Calculated properties

1. RaPtBr$_3$Cl$_3$ in Cm: HSE formation energy -1.2 eV per atom
2. Y2RhAl4Ge2 in I4/mmm: N12 (remark: doubtful: it includes the strain energy of another functional's geometry) formation energy -0.8 eV per atom
3. BiRhBr$_6$ in C2, isolated sheet, 1 ML: PET-OMat-S+D3(BJ) (machine-learned potential) formation energy -0.8 eV per atom
4. CaMgLa2 in P4mm: BEEF-vdW (remark: doubtful: it includes the strain energy of another functional's geometry) formation energy 0.0 eV per atom
5. Bi2STeCl2 in P3m1: r2SCAN+D3(BJ) formation energy -0.7 eV per atom
6. thorium nitride chloride in P4/nmm: GGA-PBEsol formation energy -2.2 eV per atom
7. Hf$_3$BSe$_3$ in P2$_1$/m: HSE (remark: doubtful: it includes the strain energy of another functional's geometry) formation energy -1.3 eV per atom
8. CuClI in C2/m, isolated sheet, 1 ML: DFT-LDA (remark: doubtful: it includes the strain energy of another functional's geometry) formation energy -0.5 eV per atom